compound	system	method	remark	result
Ga-on-Hf substitutional defect near the amorphous HfO2/amorphous InGa3Zn2O8 heterointerface	7-coordinated site (all O) in amorphous HfO2, 5.8 Å away from interface 2	hybrid DFT (HSE06)	one site in one model; a metastable level; the glass itself may hold the carrier; includes a wider rearrangement of the stack; this method missed its lab check	Et − Ev (0/-1), a-InGa3Zn2O8 0.36 eV; (0/-1) charge transition level below the CBM of amorphous InGa3Zn2O8 2.50 eV; Et − Ev (0/-1), a-HfO2 0.25 eV; (0/-1) charge transition level below the CBM of amorphous HfO2 5.30 eV
O vacancy with added N near the amorphous Al2O3/amorphous InGa3Zn2O8 interface	4.9 Å from interface 1 on the amorphous InGa3Zn2O8 side	hybrid DFT (HSE06)	one site in one model; the defect moves or rebonds away from this site; a nearby site is lower; a lower state of another sort isn't counted; includes a wider rearrangement of the stack; its depth differs with its charge; this method missed its lab check	Et − Ev (+5/+3), a-InGa3Zn2O8 1.09 eV